DFT results

Compound  Space group  Case  Method  Remark  Result
Al adatom on Al/Ta-terminated D022 Al3Ta(112)  -  surface reconstruction not considered  DFT-PBEsol  the same calculation in r2SCAN missed its lab check on pure metals' adatoms; uses lower magnetic states in which it wasn't relaxed  barrier height for migration along the [11$\bar{1}$] direction 0.19 eV; diffusion activation energy Q = E$_f$ + E$_m$ along [11$\bar{1}$], stoichiometric crystal at 300 °C 0.84 eV; migration barrier across [11$\bar{1}$] 0.36 eV; activation energy for diffusion perpendicular to [11$\bar{1}$] (formation + migration), stoichiometric crystal at 300 °C 1.01 eV
W  Im-3m  Cu migration by the vacancy mechanism, on W's site, paired with a vacancy of W  DFT (r2SCAN)  not checked against measurements  migration barrier in all three dimensions 1.94 eV; energy of the highest solute–vacancy exchange transition state above the lowest-energy solute–vacancy pair 0.58 eV; E$_b$(solute–vacancy), with E$_b$ > 0 for attraction 0.26 eV